Computed values

[EV93] Rh2CoCu2Al5(010) surface [Amm2], 4.2 Å thick: electronic density of states near the Fermi level (within about 0.2 eV) = 0.601 states/eV per atom, spin polarisation of the electronic states near the Fermi level = 0.71 %, highest spin magnetic moment among all atomic sites = 0.118 Bohr magnetons